Simulation summary

formula; space group; functional; remark; result
monoclinic Th₂CBr₃; C2/m, No. 12; r2SCAN+rVV10; -; "Th 6d orbital occupancy per atom 2.2; thorium 6d band centre (filled states only, valence band top at zero) -4.22 eV; Th 5f orbital occupancy per atom 0.6; thorium 5f band centre (filled states only, valence band top at zero) -3.06 eV; C 2p orbital occupancy per atom 3.0; carbon 2p band centre (filled states only, valence band top at zero) -2.82 eV"
monoclinic Li₄MnSi₂O₇; Cc, No. 9; r2SCAN+U shifted to the HSE06 gap; -; "principal refractive index at 589 nm (axis inclined 34° to c) 1.64; index of refraction for b-polarized light (589 nm) 1.65; refractive index at 589 nm for light polarized at 39° to a 1.65"
monoclinic ZnSe₃O₉; Cc, No. 9; r²SCAN; -; atomic volume 15.3 Å3/atom
orthorhombic Ba₂Sb₂As; Immm, No. 71; r2SCAN+rVV10; -; "imaginary dielectric function ε2 (interband only) at 0.5 eV 2.4; imaginary dielectric function ε2 (interband only) at 0.75 eV 8.3; imaginary dielectric function ε2 (interband only) at 1 eV 13; imaginary dielectric function ε2 (interband only) at 1.25 eV 13; imaginary dielectric function ε2 (interband only) at 1.5 eV 20; imaginary dielectric function ε2 (interband only) at 2 eV 13"
tetragonal PdGe₄; P4/nbm, No. 125; r2SCAN+rVV10; -; "Pd 4d orbital occupancy per atom 9.2; occupied Pd 4d band centre relative to EF -4.24 eV; Ge 4s orbital occupancy per atom 1.6; occupied Ge 4s band centre relative to EF -8.11 eV; Ge 4p orbital occupancy per atom 2.4; occupied Ge 4p band centre relative to EF -4.02 eV"
Rb2LaScSe4; P2/m; r2SCAN+rVV10; -; "mh* (4° from a) 0.43 m0; b-axis hole effective mass 0.85 m0; hole effective mass mh* at 4° from the (001) normal 3.6 m0"
orthorhombic Ta₃SiC; Cmcm, No. 63; r²SCAN; -; "ωp 3.94 eV; r.m.s. Fermi speed 4.55 ×10⁵ m/s; bulk resistivity × electron mean free path 16.1 ×10⁻¹⁶ Ω m²; minimum plasma energy ħω_p 3.27 eV; maximum plasma energy ħω_p 4.91 eV; product of resistivity and electron mean free path along the most favourable axis 12.7 ×10⁻¹⁶ Ω m²"
monoclinic Ba₂La₂Ge₄O₁₃; C2/c, No. 15; r²SCAN; -; conduction-band effective mass 0.47 m0
triclinic PtP₂O₇ (platinum pyrophosphate); P1̄, No. 2; r²SCAN; -; "average QTAIM charge of Pt 1.87 e; average QTAIM charge of P 3.88 e; average QTAIM charge of O -1.37 e"
monoclinic Ir₃PdSn₄; P2/m, No. 10; r²SCAN; -; atomic volume 19.6 Å3/atom
hexagonal La₃AuAl₃Sn₂; P6̄2m, No. 189; r²SCAN; -; "electric field gradient Vzz at La 4.06 ×10²¹ V/m²; quadrupole asymmetry parameter for lanthanum 0.72; size of the La NMR quadrupolar coupling CQ 20.2 MHz; maximum lanthanum nuclear quadrupole resonance (NQR) frequency 4.10 MHz; electric field gradient Vzz at Al 1.12 ×10²¹ V/m²; quadrupole asymmetry parameter for aluminum 0.09"
orthorhombic MnRhO₄; Cmmm, No. 65; r2SCAN+U; -; total magnetic moment per atom 0.35 μ_B/atom
La2Au5Al8Si2; Cmmm; r²SCAN; metallic, and in good metals electrons carry most of the heat; "ratio of bulk to shear moduli (K/G) 2.17; speed of longitudinal sound waves 4.79 km/s; shear sound velocity 2.56 km/s; average speed of sound 2.86 km/s; Debye temp. 316 K; minimum lattice thermal conductivity κ_min 0.76 W/m-K"
orthorhombic ErCoGe; Pnma, No. 62; r²SCAN; -; "Ge 4p orbital occupancy per atom 3.2; occupied Ge 4p band centre relative to EF -3.07 eV"
PdPtZn; Pm; r²SCAN; -; "nearest-neighbour Pt–Zn distance 2.59 Å; nearest-neighbour Pd–Zn distance 2.60 Å"
VFe4Co; P4/mmm; r²SCAN; -; "ωp 4.48 eV; r.m.s. Fermi speed 4.28 ×10⁵ m/s; bulk resistivity × electron mean free path 11.8 ×10⁻¹⁶ Ω m²; minimum plasma energy ħω_p 4.26 eV; maximum plasma energy ħω_p 4.89 eV; product of resistivity and electron mean free path along the most favourable axis 10.2 ×10⁻¹⁶ Ω m²"
hexagonal Co₂Ir; P6/mmm, No. 191; r²SCAN; -; atomic volume 12.2 Å3/atom
Co2Sn3S3; R-3; r²SCAN; -; "in-plane (ab) electron effective mass 2.2 m0; electron effective mass along [001] 1.3 m0"
monoclinic V(SO₄)₂ (vanadium(IV) sulfate); C2/m, No. 12; r2SCAN+U+rVV10; -; electron effective mass along [001] 0.88 m0
orthorhombic MnGeO₃ (manganese metagermanate); Pmma, No. 51; r2SCAN+U; -; "average Bader volume per Mn atom 10.5 Å3; average Bader volume per Ge atom 6.3 Å3; average Bader volume per O atom 11.5 Å3"
triclinic AgRhF₆; P1̄, No. 2; r²SCAN; -; "Ag atomic magnetic moment μ(Ag) 0.47 Bohr magnetons; Rh atomic magnetic moment μ(Rh) 0.69 Bohr magnetons"
LaMg2MnH8; P-3m1; HSE06; -; "computed direct band gap 2.40 eV; computed energy gap including spin-orbit interaction 2.02 eV"
B2 TiFe; -; r²SCAN; -; "Ti 3d orbital occupancy per atom 2.9; occupied Ti 3d band centre relative to EF -2.47 eV; Fe 3d orbital occupancy per atom 7.0; occupied Fe 3d band centre relative to EF -2.09 eV"
rhombohedral Ba₈RhPt₃; R3̄m, No. 166; r2SCAN+rVV10; -; "450 nm reflectance 28 %; 550 nm reflectance 40 %; 633 nm reflectance 37 %; 650 nm reflectance 37 %"